Simulation summary

Ga substituting for Ge in BaB2GeO6 (R-3) (1 in 7) was studied in HLE17, where its total magnetic moment per cell equals 0.999 Bohr magnetons and its largest local magnetic moment (spin contribution) equals 0.084 Bohr magnetons.
Sb substituting for S (site 1 of 3) in Zn8S3Se4Te (Pm) (1 in 6) was studied in r2SCAN+rVV10 (remark: doubtful: the moment doesn't fit the electron count, so bands are partly filled on this k-mesh), where its total magnetic moment per cell equals 0.537 Bohr magnetons and its largest local magnetic moment (spin contribution) equals 0.121 Bohr magnetons.